{"formula": "NiLaO6At", "sg": "P312, no. 149", "case": "zirconium incorporated on the lanthanum sublattice, 1 out of 6", "xc": "r²SCAN", "net spin moment of the cell [μB]": 1, "largest spin moment on one atom [μB]": 0.194}
{"formula": "HfGeN2O", "sg": "Cm", "case": "Si substituting for N (next to 2 Ge and 1 Hf), 1 in 14", "xc": "r²SCAN", "net spin moment of the cell [μB]": 1, "largest spin moment on one atom [μB]": 0.352}
{"formula": "SnLiBr3", "sg": "P-1, no. 2", "case": "selenium incorporated on the bromine sublattice (next to 1 Li), 1 out of 18", "xc": "GGA-PBEsol", "remark": "doubtful: it relaxed to a cell whose proportions differ from the given one's by over 8%", "net spin moment of the cell [μB]": 1, "largest spin moment on one atom [μB]": 0.222}
{"formula": "TiCu2Ag2S4", "sg": "I-42m, no. 121", "case": "antimony incorporated on the sulfur sublattice, 1 out of 16", "xc": "HSE", "remark": "doubtful", "net spin moment of the cell [μB]": 0.002, "largest spin moment on one atom [μB]": 0.001}
{"formula": "RbZn2BO3Br2", "sg": "R32", "case": "Ga substituting for Zn, 1 in 8", "xc": "DFT-LDA", "net spin moment of the cell [μB]": 1, "largest spin moment on one atom [μB]": 0.418}
{"formula": "Ga6P3AsSb2", "sg": "P3m1, no. 156", "case": "neutral vacancy on the gallium sublattice (site 4 of 6), periodic cell with 36 atoms", "xc": "PBEsol+D3(BJ)", "remark": "doubtful: the moment doesn't fit the electron count, so bands are partly filled on this k-mesh", "net spin moment of the cell [μB]": 1.632, "largest spin moment on one atom [μB]": 0.364}
{"formula": "SnHf4S3Se7", "sg": "P3m1, no. 156", "case": "niobium incorporated on the hafnium sublattice (site 2 of 4), 1 out of 12", "xc": "r²SCAN+D3(BJ)", "net spin moment of the cell [μB]": 1, "largest spin moment on one atom [μB]": 0.636}
{"formula": "Ba3Ta2O8", "sg": "R-3m", "case": "Zr substituting for Ta, 1 in 4", "xc": "GGA-PBEsol", "net spin moment of the cell [μB]": 1, "largest spin moment on one atom [μB]": 0.209}
{"formula": "WMg3N4", "sg": "Pmn2_1, no. 31", "case": "tantalum incorporated on the tungsten sublattice, 1 out of 4", "xc": "AK13", "net spin moment of the cell [μB]": 1, "largest spin moment on one atom [μB]": 0.201}
{"formula": "CsCuZrSe3", "sg": "Cmcm", "case": "neutral Zr vacancy, 36-atom cell", "xc": "GGA-PBEsol", "remark": "doubtful: the moment doesn't fit the electron count, so bands are partly filled on this k-mesh", "net spin moment of the cell [μB]": 0.657, "largest spin moment on one atom [μB]": 0.059}
{"formula": "silver thioarsenate", "sg": "I-42m, no. 121", "case": "bismuth incorporated on the sulfur sublattice, 1 out of 32", "xc": "SCAN+rVV10", "net spin moment of the cell [μB]": 1, "largest spin moment on one atom [μB]": 0.248}
{"formula": "AlInZn3Se6", "sg": "R3, no. 146", "case": "chlorine incorporated on the selenium sublattice (next to 1 In and 3 Zn), 1 out of 18", "xc": "DFT-LDA", "remark": "doubtful: the moment doesn't fit the electron count, so bands are partly filled on this k-mesh", "net spin moment of the cell [μB]": 0.875, "largest spin moment on one atom [μB]": 0.327}
{"formula": "Hf3Sr3HO8", "sg": "I4, no. 79", "case": "far configuration", "xc": "r²SCAN+rVV10", "remark": "doubtful: the moment doesn't fit the electron count, so bands are partly filled on this k-mesh", "net spin moment of the cell [μB]": 1.258, "largest spin moment on one atom [μB]": 0.102}
{"formula": "Al2GaAs3", "sg": "P3m1, no. 156", "case": "germanium incorporated on the arsenic sublattice (next to 1 Al and 3 Ga), 1 out of 12", "xc": "r²SCAN+D3(BJ)", "remark": "doubtful", "net spin moment of the cell [μB]": 0.477, "largest spin moment on one atom [μB]": 0.051}
{"formula": "brownmillerite-type dicalcium aluminate", "case": "tantalum incorporated on the calcium sublattice, 1 out of 8", "xc": "DFT-LDA", "net spin moment of the cell [μB]": 1, "largest spin moment on one atom [μB]": 0.410}
{"formula": "full-Heusler AlFeCo2", "case": "tin incorporated on the aluminum sublattice, 1 out of 8", "xc": "r²SCAN+rVV10", "net spin moment of the cell [μB]": 41.05, "largest spin moment on one atom [μB]": 2.991}
{"formula": "Ca2CoTeO6", "sg": "P21/c", "case": "neutral Ca-on-Co antisite, 40-atom cell", "xc": "r²SCAN+rVV10", "net spin moment of the cell [μB]": 9, "largest spin moment on one atom [μB]": 2.633}
{"formula": "Al2Fe", "sg": "Fddd, no. 70", "case": "neutral vacancy on the aluminum sublattice, periodic cell with 48 atoms", "xc": "GGA-PBEsol", "remark": "doubtful: the moment doesn't fit the electron count, so bands are partly filled on this k-mesh", "net spin moment of the cell [μB]": 2.755, "largest spin moment on one atom [μB]": 0.957}
{"formula": "CuYO3", "sg": "Pnma, no. 62", "case": "neutral vacancy on the oxygen sublattice (next to 1 Cu), periodic cell with 40 atoms", "xc": "r²SCAN+D3(BJ)", "net spin moment of the cell [μB]": 2, "largest spin moment on one atom [μB]": 0.477}
{"formula": "Y3NO3", "sg": "R-3m, no. 166", "case": "carbon incorporated on the nitrogen sublattice, 1 out of 4", "xc": "TASK", "net spin moment of the cell [μB]": 1, "largest spin moment on one atom [μB]": 0.383}
{"formula": "Ga4BaO7", "sg": "C2/c, no. 15", "case": "nitrogen incorporated on the oxygen sublattice (site 3 of 4), 1 out of 14", "xc": "r²SCAN+D4", "net spin moment of the cell [μB]": 1, "largest spin moment on one atom [μB]": 0.686}
{"formula": "AlMoSr2O6", "sg": "Fm-3m, no. 225", "case": "neutral vacancy on the aluminum sublattice, periodic cell with 40 atoms", "xc": "HISS", "net spin moment of the cell [μB]": 1, "largest spin moment on one atom [μB]": 0.232}
{"formula": "M-yttrium tantalate", "case": "tellurium incorporated on the tantalum sublattice, 1 out of 4", "xc": "GGA-PBEsol", "net spin moment of the cell [μB]": 1, "largest spin moment on one atom [μB]": 0.156}
{"formula": "NiPd2Co5", "sg": "R3m, no. 160", "case": "aluminum incorporated on the cobalt sublattice (site 2 of 5), dopant: Al, 5%", "xc": "GGA-PBEsol", "remark": "doubtful: differences from other cells or methods may come from unequal k-meshes, smearings or other settings", "net spin moment of the cell [μB]": 36.05}
{"formula": "GaCrAg2O4", "sg": "C2/m, no. 12", "case": "neutral vacancy on the silver sublattice, periodic cell with 32 atoms", "xc": "HSE", "remark": "doubtful", "net spin moment of the cell [μB]": 0.000, "largest spin moment on one atom [μB]": 2.575}
{"formula": "β′-MoO3", "sg": "P21/c", "case": "Mn substituting for Mo (4-fold site), 1 in 8", "xc": "SCAN+rVV10", "net spin moment of the cell [μB]": 1, "largest spin moment on one atom [μB]": 0.885}
{"formula": "Hg2OCl", "sg": "P-1, no. 2", "case": "nitrogen incorporated on the oxygen sublattice, 1 out of 8", "xc": "vdW-DF-C09", "net spin moment of the cell [μB]": 1, "largest spin moment on one atom [μB]": 0.843}
{"formula": "gadolinium fluorosulfide", "sg": "P4/nmm, no. 129", "case": "neutral lithium in an interstitial position, periodic cell with 24 atoms", "xc": "GGA-PBEsol", "remark": "doubtful", "net spin moment of the cell [μB]": 55.22, "largest spin moment on one atom [μB]": 6.833}
{"formula": "SrCa3O4", "sg": "Pm-3m", "case": "Sc substituting for Sr, 1 in 4", "xc": "GGA-PBEsol", "remark": "doubtful: the moment doesn't fit the electron count, so bands are partly filled on this k-mesh", "net spin moment of the cell [μB]": 0.776, "largest spin moment on one atom [μB]": 0.093}
{"formula": "TiCa6O8", "sg": "Fm-3m, no. 225", "case": "neutral vacancy on the calcium sublattice, periodic cell with 30 atoms", "xc": "r²SCAN", "net spin moment of the cell [μB]": 1.997, "largest spin moment on one atom [μB]": 0.341}
{"formula": "Ir7Cr", "sg": "Fm-3m, no. 225", "case": "gold incorporated on the iridium sublattice (next to 12 Ir), 1 out of 28", "xc": "HSE", "remark": "doubtful", "net spin moment of the cell [μB]": 8.224}
{"formula": "BiCa2SbO6", "sg": "R-3, no. 148", "case": "tin incorporated on the antimony sublattice, 1 out of 4", "xc": "HLE17", "remark": "doubtful", "net spin moment of the cell [μB]": 0.412, "largest spin moment on one atom [μB]": 0.030}